Computed values

dielectric-dependent range-separated hybrid r²SCAN gives Nb on Mo's site in free-standing monolayer MoS2 (2H) under 2% biaxial tension (remark: a charge is only barely stable) an equilibrium charge state at midgap of -1 e, a highest stable charge state of 1 e and a minimum stable charge state of -1 e. r²SCAN+rVV10 gives the reaction Al-N + H2O → Al-OH + H-N of one molecule with one Al-N bond in Al₃O₃N in non-crystalline form (for cleavage of one typical Al–N bond of length 1.82 Å, Al center bound to 2 O and 2 N, departing N bound to 4 Al, angles at N of 106°, 115° and 127° to the bond) (remark: barely checked against measurements; a learned potential made the glass; other bonds change too; probably about 0.2 eV too low, to judge by coupled cluster on molecules; the search is unsure in glasses with a metal; the attacked bond doesn't fully break) a transition-state energy relative to the gas-phase molecule and pristine glass of 1.80 eV. ωB97M-V//r²SCAN+rVV10 gives the reaction O-SiH2(NHtBu)* + H2O → O-SiH2(OH)* + tBuNH2 (co-reactant's ligand exchange; following O-H* + SiH2(NHtBu)2 → O-SiH2(NHtBu)* + tBuNH2; the grafted Si is bonded to one O of the surface) on amorphous SiO₂ with an areal OH density of 4.1 groups/nm² (1.45 nm² supercell) (remark: r2SCAN+rVV10 missed its lab check on barriers; a higher saddle may lie on the way; one patch of a glass that a learned potential made; the by-product is still bonded) a reverse activation barrier measured from the adsorbed final state of 0.25 eV. transition-state theory on r²SCAN+rVV10 predicts that a single Ru adatom on Mo-substituted Ta(110) (Mo in 1/4 of the top layer) (remark: not checked against measurements; the added element's arrangement is assumed) has an adatom hop rate per path along the easy diffusion direction at 25 °C of 0.020 s⁻¹, an adatom hop rate per path along the easy diffusion direction at 100 °C of 12 s⁻¹, an adatom hop rate per path along the easy diffusion direction at 250 °C of 20000 s⁻¹ and an adatom hop rate per path along the easy diffusion direction at 400 °C of 1.2e+06 s⁻¹. r²SCAN+rVV10 gives the 180° domain wall on (11-20) in wurtzite AlP (the armchair inversion boundary) a ⟨d(Al)⟩ in the domain interior of 2.368 angstrom, a mean Al bond length at the domain wall of 2.362 angstrom and an avg. Al bond length, DW migration TS of 2.354 angstrom. LAK on r²SCAN geometries predicts that SiGe (space group F-43m) doped with 7.3×10²⁰ cm⁻³ Tl occupying 3.12% of the Ge sublattice (chemically ordered alloy, periodic neutral impurities, r2SCAN lattice of the undoped host, spin-orbit coupling neglected) (remark: the same calculation in HSE06 missed its lab check) has a computed dopant-induced band-gap change ΔEg between host-derived band edges of -0.156 eV. ωB97M-V//ωB97X-D3(BJ) predicts that the gas-phase dissociative electron attachment e⁻ + nPrSH → CH2CH2SH⁻ (as loosely held pieces) + CH3 (parent molecule: 1-propanethiol) (remark: not checked against measurements) has a reaction threshold energy from thermochemistry at 0 K of 1.72 eV. HSE06 on r²SCAN+rVV10 geometries predicts that a free-standing rock-salt (Fm-3m) GaN(100) slab with 4 cation layers (zero adsorbate coverage) (remark: this method missed its lab check; the k-mesh can miss a band edge) has an ionization energy from the bulk VBM averaged over both surfaces of 5.06 eV. HSE06 on r²SCAN geometries gives LiNbO3 (R3c) (LiNbO3-type structure, in shear on (0001) along [-1100], other stresses relaxed) (remark: on a coarse k-mesh that may miss the band edges) an Eg at the highest stress reached with r2SCAN of 5.30 eV. rev-vdW-DF2 predicts that CH₃N(ads) → CH₂N(ads) + H(ads) on Si-terminated CoSi₂(111) (remark: not checked against measurements) has a reaction energy at infinite separation of the adsorbed species of -0.15 eV. rev-vdW-DF2//r²SCAN+rVV10 predicts that the reaction O-H* + HfCp(NMe2)3 → O-Hf(C5H5)(NMe2)2* + HNMe2 (HfCp(NMe2)3 = (cyclopentadienyl)tris(dimethylamido)hafnium) at a full inhibitor layer of aniline (bound by aniline + OH* → C6H6N* + H2O; 4.2 per nm²), less one molecule per cell, on amorphous HfO2 with 6.7 OH per nm² (1.19 nm² cell) (remark: not checked against measurements; a surface atom is drawn up, over an unknown barrier; one patch of a glass that a learned potential made) has an E(adsorbed products) − E(separated reactants) of 0.34 eV and a reaction energy from the separated reactants to the separated products of 0.34 eV. r²SCAN+rVV10 predicts that the reaction HCOOH → O2CH* + H* (by O-H scission) on clean (111) surface of copper (surface cell area 0.88 nm²) has a q_Bader of the reacting Cu atom at the transition state of 0.23 e and a q_Bader of the reacting H atom at the transition state of 0.05 e. ωB97M-V//ωB97X-D3(BJ) gives the metathesis reaction SiH₂I₂ + SiH₃N(CH₃)₂ → SiHI₂N(CH₃)₂ + SiH₄ in the gas phase (remark: not checked against measurements; part of the path wasn't followed, so the barrier may be higher) a singlet TS enthalpy relative to isolated reactants (T = 298 K) of 70.0 kJ mol⁻¹. optB88-vdW//r²SCAN+rVV10 gives the reaction SiMe3(NEt2) → C7H18NSi* + H* (by C-H scission; SiMe3(NEt2) = (diethylamino)trimethylsilane) on clean (110) surface of molybdenum (surface cell area 1.12 nm²) (remark: not checked against measurements) an E(adsorbed products) − E(separated reactants) of -1.53 eV. r²SCAN+rVV10 gives a dangling bond of Si3≡C• type near the SiO₂ interface with both polar faces of 4H-SiC (model 4) (0.8 Å into the 4H-SiC from interface 2, the C face, (000-1), of 4H-SiC against SiO2, total charge 0, reaction: C• + H2 → C-H + H) (remark: one path at one site in one model; the same calculation in HSE06 missed its lab check) a ΔE‡ (forward) of 0.61 eV, an activation energy of the reverse reaction of 0.56 eV and a reaction energy, ΔE of 0.05 eV. RPBE on rev-vdW-DF2 geometries predicts that single Ru atom on S-deficient freestanding monolayer 1H-TaS₂, one S atom removed from the top surface (remark: the same calculation in r2SCAN+rVV10 missed its lab check) has an Eb at the lowest-energy site, relative to the free atom (positive = bound) of 4.55 eV, an energy of the transition state for crossing the sheet, with the free atom as zero of -2.48 eV, a ΔE_min (ref. adatom on pristine sheet) of -0.45 eV and a relative energy of the pass-through transition state (zero: adatom on pristine sheet) of 1.62 eV. DFT-r2SCAN gives P(Ni) in orthorhombic NiSi (Pnma) a defect relaxation volume (192-site supercell) of 8.2 Å3, a nearest defect atom–Si distance of 2.26 angstrom, a displacement of the P defect atom from its site center of 0.41 angstrom and a Q_Bader(P), defect atom of -1.41 e. r²SCAN+rVV10 predicts that one Ne atom on free-standing graphene with a ten-atom hole (two fused rings) whose 8 rim atoms each carry one H (TS geometry for crossing the membrane) has a distance along the surface normal from the sheet mid-plane of 0.00 angstrom, an in-plane radial distance r from the defect center of 0.01 angstrom, a Bader charge q on the Ne atom of -0.02 e, a minimum Ne(guest)–H(sheet) distance of 2.29 angstrom, a pore widening, taken as the average in-plane shift of the nearest atoms away from the guest of 0.05 angstrom and a largest atomic shift in the 2D host lattice of 0.69 angstrom. DFT-HSE06 gives an As dangling bond (backed by one Al, one Ga and one In) with O in place of the As near the interface of Al2O3 on As-terminated In0.5Ga0.5As(001) (interface 2: In₀.₅Ga₀.₅As(001)/Al₂O₃, lower In₀.₅Ga₀.₅As face, As termination, 0.8 Å into In₀.₅Ga₀.₅As) (remark: one site in one model; shallow levels aren't counted) a thermodynamically stable charge state for EF at the In₀.₅Ga₀.₅As valence band maximum of 0.00 e and a stable defect charge state at EF = EC of In₀.₅Ga₀.₅As of -2 e. optB88-vdW//rev-vdW-DF2 predicts that W(110) slab with a SiF adsorbate layer (supercell area of 1.14 nm²) (remark: the program warned about an electronic state) has an average formation energy per adsorbate at a coverage of 13.2 nm⁻², relative to gas-phase HF, SiH₄ and H₂ of -2.02 eV. binary-encounter-Bethe (BEB) theory on Hartree-Fock orbitals with an ωB97M-V threshold gives gaseous GaH2(OH2) (name: aquadihydridogallium) (remark: not checked against measurements) a peak electron-impact TICS of 6.60 Å² and an electron kinetic energy at the ionisation cross-section peak (E_peak) of 70 eV. r²SCAN + one-dimensional multiphonon theory with HSE06 coupling gives Fᵢ in zinc-blende Si₀.₅Ge₀.₅ (ordered compound, not a random alloy, M_tot(q = +1) = 0 μB, M_tot(q = 0) = 1 μB) (remark: the same atoms are lower as another defect; one charge is never the lowest (negative U); from an extrapolated curve; near or past the s-wave limit, so it only shows fast capture; such values missed their lab check badly, and real capture can be far faster) a direct nonradiative multiphonon electron capture cross section at room temperature, initial charge state +1 of 8e-13 cm². a mean-field microkinetic model on RPBE//rev-vdW-DF2 (worse than guessing on published processes) predicts that thermal ALD of rhodium on Rh(211) with [RhCl(PF₃)₂]2 as the precursor and N₂H₄ as the co-reactant (doses: 10 Pa for 2 s then 100 Pa for 10 s, with 5 s purges) (remark: this model missed its lab check; every site acts as a step edge in the model) has a lowest deposition temperature within the ALD window, scanned from 50 to 400 °C of 50 °C and an ALD process window, max. temperature (50–400 °C scanned) of 300 °C. PBE0-D3(BJ)//ωB97X-D3(BJ) gives the gas-phase dissociative ionization e⁻ + SbH2(NMe2) → SbH2 + NMe2⁺ + 2 e⁻ (remark: not checked against measurements; a ground state's spin is unsure; the ion is taken intact, though it has a lower isomer) a reaction threshold energy from thermochemistry at 0 K of 10.62 eV. r²SCAN+rVV10 gives P21/c Hf₀.₅Zr₀.₅O₂ co-doped with 6.25% Gd and 6.25% Sc on the cation sublattice, charge-compensated by vacancies on 3.12% of O sites (stress-free, Hf₁₄Zr₁₄Gd₂Sc₂O₆₂ SQS supercell, one configuration) (remark: not checked against measurements) a smallest pseudocubic lattice constant of 5.169 angstrom, an intermediate axis length of the pseudocubic unit cell of 5.194 angstrom and a largest pseudocubic lattice parameter of 5.324 angstrom. PBEsol on rescaled r²SCAN geometries gives one N atom captured by the Ti monovacancy in tetragonal TiAl (P4/mmm) (remark: not checked against measurements; run without spin, though r2SCAN would give the crystal moments; a site further from the vacancy may bind it more) a log10 of the vacancy concentration per host atom required to trap 50% of the N at 100 °C of 0.2, a log10 of the vacancy concentration per host atom required to trap 50% of the N at 400 °C of -0.3 and a log10 of the vacancy concentration per host atom required to trap 50% of the N at 800 °C of -0.6. RPBE//rev-vdW-DF2 predicts that CHD* on Ru(10-15) (chd: 1,3-cyclohexadiene) (remark: the same calculation in rev-vdW-DF2 missed its lab check on binding energies) has a ΔG_ads (harmonic approximation, 200 °C, 10 Pa) of -0.28 eV, a ΔG_ads (harmonic approximation, 300 °C, 10 Pa) of -0.01 eV and a ΔG_ads (harmonic approximation, 400 °C, 10 Pa) of 0.26 eV. PBE0-D3(BJ)/SMD//B3LYP-D4 predicts that the reaction of HF with SiF₃–OSi(OH)F₂ (model compound for SiO₂) that cleaves the Si–O linkage in aqueous solution (3 additional explicit H₂O, etchant at 1 mol L⁻¹, associative reaction path) (remark: this method missed its lab check) has a G(TS4) − G(separated reactants) for Si–O cleavage with H transfer at 25 °C of 14.1 kJ mol⁻¹ and a ΔG(separated reactants → product complex) at 25 °C of 5.4 kJ mol⁻¹. transition-state theory on r²SCAN+rVV10 gives the reaction C5H7O2* + H2 → Hacac + H* at a full inhibitor layer of acetylacetone (enol) (bound by Hacac + OH* → C5H7O2* + H2O; 2.8 per nm²) on Cu2O(100) with 5.6 bridging OH per nm² (a model of copper's native oxide) (1.43 nm² cell, gas at 10 Pa) (remark: this method missed its lab check on layers' densities and losses) a kB T² d ln k_des/dT for the gaseous product at 250 °C of 0.55 eV, a log10 of the frequency factor for desorption of the gaseous product in s⁻¹ at 250 °C of 17.7 and a log10(k_des/s⁻¹) of the gaseous product at 250 °C of 12.4. r²SCAN on r²SCAN+rVV10 geometries gives a free-standing (011) film of 8 cation layers cut from monoclinic (P21/c) ZrO2 (with 3 × (O replaced by NH) on each face per 38 Å² cell) (remark: not checked against measurements) a specific surface energy (mean of both faces, relative to the crystal and free NH3 and H2O at 0 K) of 2.9 J/m², a relative energy ΔE with the bulk m-phase (P21/c) and isolated NH₃ and H₂O at 0 K as reference states of 850.6 meV per cation and a reaction energy ΔE per replacement of O with NH on the pristine film, consuming NH₃ and releasing H₂O (negative if favourable) of 1.014 eV. DFT-r2SCAN predicts that an In atom (bonded to 5 O; 3.67 Å from the defect) at an O vacancy holding one H (charge +1; as H on metal; the missing O was bonded to 1 In, 1 Ga and 2 Zn; nearest metals Ga at 1.8 Å, Zn at 2.0 Å, Zn at 2.4 Å, In at 2.6 Å and Zn at 3.5 Å) in amorphous In-Ga-Zn oxide (In:Ga:Zn = 2:1:3) (remark: not checked against measurements; a learned potential made the glass; without the cell's charged background, about 0.2 eV higher per unit of positive charge; with the core hole its sign may differ) has an initial-state contribution to the In 1s binding energy shift from the average over In atoms in the defect-free film of 0.09 eV and an In 1s binding energy shift in the initial-state approximation, relative to the same atom without the defect of 0.07 eV. r²SCAN + Boltzmann transport predicts that Si-terminated C11b-MoSi₂(001) surface, atomically flat and clean (terminated with the top layer 1.29 Å above the next ((Mo)) layer, (1×1) surface cell) (remark: this method missed its lab check on pure metals) has a non-specularity 1 − p of electron scattering (0 if specular) of 0.000, a resistivity increase due to surface scattering times film thickness, per surface, for thick films of 0.01 μΩ cm nm, a drift-momentum loss fraction 1 − p on electron scattering, as calculated before relaxation (specular = 0) of 0.000 and a (ρ_film − ρ0)·t/2 for a thick film with two identical, totally diffuse surfaces of 62.46 μΩ cm nm.